Calculated properties

According to r²SCAN, the sodium lithium rhodium hydride NaLi2RhH6 (P-3m1) has an energy offset between the first and second valence bands of 0.00 eV.

At the r²SCAN level, the sodium iridium copper hydride Na2IrCuH6 (P-3m1) shows an energy offset between the first and second valence bands of 0.00 eV.

At the r2SCAN+rVV10 level, the calcium tin bromide CaSn2Br6 (C2/m) shows an energy offset between the first and second valence bands of 0.02 eV.

At the r2SCAN+rVV10 level, the mercury chromium oxide HgCr2O7 (P32) shows an energy offset between the first and second valence bands of 0.00 eV.

At the r²SCAN level, C2Cs2O4 (P21/c) shows an energy offset between the first and second valence bands of 0.00 eV.

At the r²SCAN level, Ba3La3NbO18Ti4 (R3m) shows an energy offset between the first and second valence bands of 0.00 eV.

According to r²SCAN, BiMg2InO6 (R3) has an energy offset between the first and second valence bands of 0.00 eV.

According to r²SCAN, CaClO4Re (C2/m) has an energy offset between the first and second valence bands of 0.06 eV.

At the r2SCAN+rVV10 level, the calcium palladium chloride Ca2PdCl8 (C2/m) shows an energy offset between the first and second valence bands of 0.01 eV.

According to r²SCAN, Ge2NbO8Y (I-4m2) has an energy offset between the first and second valence bands of 0.04 eV.

At the r2SCAN+rVV10 level, C10H16Br6In2P2 (Pm) shows an energy offset between the first and second valence bands of 0.08 eV.

At the r²SCAN level, N2S3Y4 (C2/m) shows an energy offset between the first and second valence bands of 0.65 eV.

At the r2SCAN+rVV10 level, C9H13NO2S (P21) shows an energy offset between the first and second valence bands of 0.03 eV.

According to r²SCAN, the lithium niobium osmium germanide LiNbOsGe (F-43m) has an energy offset between the first and second valence bands of 0.00 eV.

According to r²SCAN, the copper gallium sulfide CuGa5S8 (P-42m) has an energy offset between the first and second valence bands of 0.00 eV.

According to r2SCAN+rVV10, FrAlTe2 (C2/c) has an energy offset between the first and second valence bands of 0.28 eV.

At the r2SCAN+rVV10 level, AgBaLaSeTe2 (Cmcm) shows an energy offset between the first and second valence bands of 0.00 eV.

According to r²SCAN, Cs2RbCdF5 (Immm) has an energy offset between the first and second valence bands of 0.08 eV.

According to r²SCAN, N9Si3Y5 (Cmce) has an energy offset between the first and second valence bands of 0.00 eV.

At the r2SCAN+rVV10 level, the zinc aluminum chloride ZnAl2Cl8 (C2/m) shows an energy offset between the first and second valence bands of 0.00 eV.

According to r²SCAN, the thallium beryllium indium fluoride TlBeInF4 (P21/m) has an energy offset between the first and second valence bands of 2.45 eV.

According to r²SCAN, Cs3Mg2CdF9 (P-3m1) has an energy offset between the first and second valence bands of 0.00 eV.

At the r²SCAN level, the lanthanum copper aluminum sulfide LaCu2AlS4 (I222) shows an energy offset between the first and second valence bands of 1.95 eV.

According to r²SCAN, AlAs2Li3Mo2O14 (P-1) has an energy offset between the first and second valence bands of 0.01 eV.

At the r²SCAN level, Br5ClLi6 (C2/m) shows an energy offset between the first and second valence bands of 0.00 eV.

According to r2SCAN+rVV10, the thallium protactinium tin sulfide Tl3PaSn2S6 (C2/m) has an energy offset between the first and second valence bands of 0.13 eV.

At the r2SCAN+rVV10 level, MgSO4·4H2O (P21/c) shows an energy offset between the first and second valence bands of 0.00 eV.

According to r2SCAN+rVV10, the strontium tin selenide Sr5SnSe6 (C2/m) has an energy offset between the first and second valence bands of 0.64 eV.

At the r2SCAN+rVV10 level, Na2MgHfTe4 (P2/m) shows an energy offset between the first and second valence bands of 0.00 eV.

According to r²SCAN, AsBeNaO4 (I-4) has an energy offset between the first and second valence bands of 0.00 eV.

At the r²SCAN level, the holmium chromium oxide Ho2CrO6 (C2/c) shows an energy offset between the first and second valence bands of 0.00 eV.

According to r2SCAN+rVV10, the barium phosphide BaP2 (P21/c) has an energy offset between the first and second valence bands of 0.04 eV.